DFT results

According to HSE03, a molybdenum-for-manganese substitution (MoMn) (11-fold site) in FeMn₅Ge₃ (P6₃/mcm) (1 of 20 replaced) has a DOS near E_F (about ±0.4 eV) of 0.365 states/eV per atom, a spin polarization around the Fermi energy of -37.48 %, a total magnetic moment per cell of 74.11 Bohr magnetons and a largest on-site spin moment of 3.613 Bohr magnetons. At the r2SCAN meta-GGA level, a tungsten-for-molybdenum substitution (WMo) (next to 6 Al and 8 Mo) in Al₃Mo₄ (I4/mmm) (1 of 20 replaced) shows a DOS near E_F (about ±0.4 eV) of 0.491 states/eV per atom. At the HSE06 hybrid DFT level, PtYP (P6̄m2) shows a DOS near E_F (about ±0.4 eV) of 0.289 states/eV per atom. At the DFT-LDA level, OsOBrCl (C2/c) shows a DOS near E_F (about ±0.4 eV) of 0.251 states/eV per atom and a mixing energy relative to OsOCl₂ and OsOBr₂ in the Immm structure of 4.886 meV atom⁻¹. At the r2SCAN meta-GGA level, an antimony-for-selenium substitution (SbSe) (site 2 of 4) in HfSeTe (Pm) (1 of 8 replaced) shows a DOS near E_F (about ±0.4 eV) of 0.197 states/eV per atom. At the r²SCAN+SOC level, Pd₄Ru₂Os (C2/m) shows a DOS near E_F (about ±0.4 eV) of 1.088 states/eV per atom. At the rSCAN level, a bismuth-for-niobium substitution (BiNb) in 1T-NbTe₂ (P3̄m1) (x_Bi = 25%) shows a DOS near E_F (about ±0.4 eV) of 0.549 states/eV per atom. According to HSE06 hybrid DFT, a neutral indium vacancy (VIn) in AlIn₂Sc₅ (I4/mmm) (periodic cell with 32 atoms) has a DOS near E_F (about ±0.4 eV) of 0.815 states/eV per atom.